Simulation summary

B2GP-PLYP-D3(BJ)//ωB97X-D3(BJ) predicts that the gas-phase dissociative ionization e⁻ + ZrMeF2 → ZrMeF⁺ + F + 2 e⁻ (remark: not checked against measurements) has a thermochemical onset at 0 K of 13.59 eV.
HSE06 on r²SCAN geometries gives an O atom (bonded to 2 In and 2 Zn; 3.36 Å from the defect) at interstitial H (charge -1; as H on metal; nearest metals Zn at 1.7 Å, In at 2.0 Å, Zn at 2.4 Å, Ga at 3.2 Å and In at 3.2 Å) in amorphous In-Ga-Zn oxide (In:Ga:Zn = 4:2:3) (remark: such values missed their lab check; a learned potential made the glass; usually not the lowest form at this charge) a NQCC C_Q for ¹⁷O of 2.37 MHz.
GGA-PBEsol gives Pca2₁ Hf0.5Zr0.5O2 with 6.25% Ce on the cation sites (Hf15Zr15Ce2O64 SQS (one configuration), (111) film strained biaxially by +3%, collective polarization reversal, anions crossing the cation planes, Pbcm-mediated) (remark: the same calculation in r2SCAN+rVV10 missed its lab check; real films switch at far lower fields) an intrinsic coercive field from the maximum slope of the switching path, forward of 16.1 MV/cm and an intrinsic switching field from the maximum slope of the energy path, backward of 16.5 MV/cm.
r²SCAN+rVV10 predicts that the reaction [C4H9O3P]H* + HfCl4 → [C4H9O3P]HfCl3* + HCl at a full inhibitor layer of butylphosphonic acid (bound by BuPO3H2 + OH* → PC4H10O3* + H2O; 5.6 per nm²), less one molecule per cell, on OH-covered Cu2O(100) (5.6 bridging OH per nm²), a model for native Cu oxide (supercell area of 1.43 nm²) (remark: not checked against measurements; from a constrained structure, not a true saddle; the reference layer relaxed to a lower form) has a ΔE_TS (vs. separated reactants) of 0.92 eV and an activation barrier relative to the adsorbed state of 1.42 eV.
transition-state theory on CCSD(T)//PBE0-D3(BJ) predicts that the gas-phase reaction GaH3 → GaH + H2 (remark: not checked against measurements) has a lg(k∞/s⁻¹) at T = 200 °C of -11.5, a lg(k∞/s⁻¹) at T = 300 °C of -7.0 and a lg(k∞/s⁻¹) at T = 400 °C of -3.8.
r²SCAN predicts that an O atom (bonded to 2 Ga and 1 Zn at 1.82 to 2.00 Å) in amorphous InGaZnO4 with a low mass density of 5.24 g cm⁻³ (defect-free, melt-quenched sample 6) (remark: such values missed their lab check; a learned potential made the glass; the sign means little, as η is near 1) has a NQCC C_Q for ¹⁷O of 4.43 MHz and an asymmetry parameter of the nuclear quadrupole interaction of 0.92.
r²SCAN+rVV10//rev-vdW-DF2 gives the reaction SiH4* → SiH3* + H* on Mo(110) precovered with 4.5 N(CH3)2 per nm² (1.12 nm² cell) (remark: the same calculation in rev-vdW-DF2 missed its lab check on clean surfaces' barriers; the layer rearranges into a higher form than its reference, and a lower one may exist; an adsorbed state may be short-lived; it may split as it lands) an activation energy from the adsorbed reactant of 0.15 eV.
optB88-vdW//rev-vdW-DF2 predicts that the elementary step CH3CH(ad) → CH3(ad) + CH(ad) on ε-TaN(10-11) terminated by N atoms (remark: the same calculation in rev-vdW-DF2 missed its lab check) has an activation energy from the adsorbed reactant of 0.58 eV.